r2SCAN+rVV10 run on MnCo₃PbGa₃ (R3, No. 146), biaxially strained by +2% in the (0001) plane finished: density of states within about 0.2 eV of the Fermi level = 0.436 states/eV per atom, spin polarisation near the Fermi level = -45.41 %, largest spin moment on one atom = 3.502 μB